{"compound": "4H-SiC", "space_group": "P6_3mc", "system": "S_Si, 4H polytype, charge -1, spin 1/2, on the quasi-cubic site of Si, about Cs symmetry, nucleus: C with 1 S at 1.87 Å and 3 Si at 1.88 Å, 3.27 Å from the atom with the most spin", "method": "PBEsol on HSE06 geometries", "remark": "rough, as it's sensitive to the k-mesh", "isotropic HFCC for ¹³C [MHz]": 38.5, "b(¹³C) (where A∥ = a + 2b) [MHz]": 10.2}
{"compound": "cubic diamond (C)", "system": "Sn_C–Va_C, charge -1, spin 1/2, about C2h symmetry, nucleus: C with 4 C at 1.54 to 1.55 Å, 2.41 Å from the atom with the most spin, mean of 4 alike", "method": "HSE06", "isotropic HFCC for ¹³C [MHz]": 10.5, "b(¹³C) (where A∥ = a + 2b) [MHz]": 1.78, "Voronoi spin population of the atom [electrons]": 0.013, "Ns↑ − Ns↓ in the atom's PAW sphere [electrons]": 0.002, "spin-up minus spin-down p occupation in the atom's PAW sphere [electrons]": 0.009}